Computed values

When the decomposition of surface-bound NH3 to surface-bound NH2 and H on Mo(321) with 6.3 coadsorbed I atoms per nm² (supercell area of 1.11 nm²) is calculated with harmonic transition-state theory on rev-vdW-DF2 (remark: this method missed its lab check on clean surfaces' barriers; the barrier may be too high, as the path starts above the reactants' lowest state; the layer rearranges into a higher form than its reference, and a lower one may exist; any barrier to entering the layer is left out), the decadic logarithm of the reactive sticking coefficient at 300 °C in the absence of blocking by the layer is -3.1.
When a 5-layer stack of H-MoTe2 in AbA BcB CaC AbA CaC stacking (sites lettered from the bottom, anions in capitals) is calculated with rev-vdW-DF2 with spin-orbit coupling (remark: not checked against measurements), the EC − E_vac,top at 0.63 of the Γ→K path is -4.175 eV, the layer-resolved CBM weight (layer 1, numbered bottom to top) is 28 %, the layer-resolved CBM weight (layer 2, numbered bottom to top) is 40 %, the layer-resolved CBM weight (layer 3, numbered bottom to top) is 22 %, the layer-resolved CBM weight (layer 4, numbered bottom to top) is 7 % and the layer-resolved CBM weight (layer 5, numbered bottom to top) is 2 %.
When the reaction F* + H* → HF(g) (recombinative desorption) at the two atoms of one dimer (Ge-F and Ge-H) on otherwise H-covered Ge(001)-2×1 (2.56 nm² cell) is calculated with transition-state theory on rev-vdW-DF2//r2SCAN+rVV10 (remark: r2SCAN+rVV10 missed its lab check on barriers), the log10(k/s⁻¹) at 300 °C is 0.2, the log10(k/s⁻¹) at 400 °C is 2.1 and the log10(k/s⁻¹) at 500 °C is 3.5.
We ran r2SCAN+rVV10//rev-vdW-DF2 on cyclo-C(CH2CH3)(SiI2)CHCHCHCH_ads at the Co/Si-terminated CoSi2(110) surface (remark: the same calculation in rev-vdW-DF2 missed its lab check; some starts fell apart, so it may be short-lived) and found that its formation energy referenced to gas-phase CH4, SiH4, HI and H2 is 3.84 eV.
We ran rev-vdW-DF2 on SiF3CH3(a) → CH3(a) + SiF3(a) at the Si-terminated Mo5Si3(110) surface (remark: not checked against measurements) and found that its reaction energy with each species adsorbed separately is -0.42 eV.
When the band of the antisymmetric C-H stretch of CH3 bonded to C (4 modes per cell) at the reacting site before the step O-H* + O-SiH2(NEt2)* → (O)2SiH2* + HNEt2 (earlier: SiH2(NEt2)2 binds at O-H and loses NEt2 as HNEt2) on amorphous InGaZnO4 surface with 6.9 OH groups per nm² (1.2 nm² surface cell) is calculated with rev-vdW-DF2 (remark: such values missed their lab check in r2SCAN+rVV10; one small patch, and a learned potential made the glass), the intensity-weighted mean harmonic frequency is 3009 cm^-1.
We ran HSE06 on r2SCAN geometries on an O atom (bonded to 4 In; 3.14 Å from the defect) at an O vacancy holding two H (charge +2; as one H on metal and a hydroxyl; the missing O was bonded to 1 In and 2 Zn; nearest metals Zn at 1.9 Å, Zn at 2.0 Å, In at 2.1 Å, In at 3.3 Å and Ga at 3.4 Å) in amorphous In-Ga-Zn oxide (In:Ga:Zn = 3:1:2) (remark: such values missed their lab check; a learned potential made the glass) and found that its ¹⁷O quadrupole coupling C_Q (eQV_zz/h) is 2.71 MHz.
We ran HSE06 on Ca replacing Ga adjacent to In replacing Ga in wurtzite gallium nitride [P6_3mc] (charge 0, spin 1/2, about C1 symmetry, nucleus: N with 3 Ga at 1.95 to 1.98 Å and 1 Ca at 2.26 Å, with the most spin) and found that its smallest-magnitude principal value of the ¹⁴N hyperfine tensor is -7.55 MHz, its intermediate-magnitude principal value of the ¹⁴N hyperfine tensor is -7.61 MHz, its ¹⁴N HFC tensor principal value of greatest magnitude is 101 MHz and its core spin-polarisation contribution to the ¹⁴N Fermi contact term is -36.8 MHz.
When an F atom (bonded to Hf) of intact adsorbed HfF4 on surface-hydroxylated anatase TiO2(001) (4.7 OH_t/nm²) (0.78 nm⁻² coverage) is calculated with PBEsol ΔSCF on r2SCAN+rVV10 geometries (remark: its lab check passed, but had no case like this; the real surface's full reconstruction is left out), the binding energy Eb of the fluorine 1s level with respect to the vacuum level of the surface without adsorbates (calibrated to one measured line) is 689.69 eV.
We ran r2SCAN on HSE06 geometries on B replacing Si adjacent to Sc replacing Si in 4H-silicon carbide (4H polytype, charge -1, spin 1/2, on the hexagonal site of Si and the quasi-cubic site of Si, about Cs symmetry, nucleus: Si with 4 C at 1.87 to 1.89 Å, 4.53 Å from the atom with the most spin, mean of 2 alike) and found that its Voronoi atomic spin population ρ is 0.010 electrons.
We ran HISS on Ti replacing B in cubic boron arsenide (overall spin moment 0 μB when the defect charge is +1, 1 μB when it is 0, metastable arrangement when it is 0) (remark: it has rearranged away from the named sites; such values missed their lab check) and found that its structural relaxation energy of the q = +1 state from the atomic positions of the q = 0 state is 0.18 eV, its Huang–Rhys S of the final charge state +1 after a vertical transition at the geometry of charge state 0 is 9.6, its effective phonon frequency ħΩ for charge state +1 in the +1/0 configuration coordinate diagram is 18 meV, its structural relaxation energy of the q = 0 state from the atomic positions of the q = +1 state is 0.08 eV, its Huang–Rhys S of the final charge state 0 after a vertical transition at the geometry of charge state +1 is 5.1 and its effective phonon frequency ħΩ for charge state 0 in the +1/0 configuration coordinate diagram is 15 meV.
When an O atom (bonded to 3 In and 1 Zn; 3.37 Å from the defect) at interstitial H (charge -1; as a hydroxyl; nearest metals Zn at 2.3 Å, Zn at 2.6 Å, In at 2.7 Å, In at 2.9 Å and In at 2.9 Å) in In-Ga-Zn oxide (amorphous, 5:1:6 metal atomic ratio) is calculated with HSE06 on r2SCAN geometries (remark: such values missed their lab check; a learned potential made the glass; it may ionize in a larger cell; metals trap two of the electrons, and in HSE06 such forms are almost never as stable as charge +1; includes a lasting rearrangement of the glass), the ¹⁷O quadrupole coupling C_Q (eQV_zz/h) is 3.35 MHz.